Pm-3m LaPd3(100) on P212121 Rb2S5(001) by r2SCAN+rVV10 with HSE06 band edges (remark: this method failed a lab check: a barrier's change between two metals on one substrate) → electron barrier 1.19 eV, hole barrier 1.57 eV
a-Al2Ti2O7 gate dielectric on SiGe3 by r2SCAN with hybrid band edges (remark: a learned potential made the glass; this method failed its lab check) → electron barrier 1.042 eV, hole barrier 3.712 eV
a-Sc0.5Y0.5O1.09N0.27 gate dielectric on GaN by r2SCAN with hybrid band edges (remark: a learned potential made the glass; this method failed a lab check: barrier for electrons) → electron barrier 1.062 eV
MgPd/3C-SiC(110) by r2SCAN with HSE06 band edges (remark: this method failed its lab check) → electron barrier 0.28 eV, hole barrier 1.95 eV
Cu2GeTe3(101) on rhombohedral InSe(0001) by r2SCAN+rVV10 with HSE06 band edges (remark: this method failed a lab check: a barrier's change between two metals on one substrate) → electron barrier -0.29 eV, hole barrier 1.41 eV
Ag/F-terminated diamond(110) by r2SCAN with HSE06 band edges (remark: this method failed its lab check) → electron barrier 0.66 eV, hole barrier 4.63 eV
FeAl on Si(111) by r2SCAN with HSE06 band edges (remark: this method failed its lab check) → electron barrier 0.27 eV, hole barrier 0.85 eV
Si_Ge substitutional impurity at the NiGe(212)∥Ge(001) interface, at a coverage of 1.55 × 10¹⁴ atoms cm⁻² by r²SCAN (remark: the Fermi level reaches a band edge; an idealized interface; this method failed its lab check) → electron barrier 0.37 eV, hole barrier -0.01 eV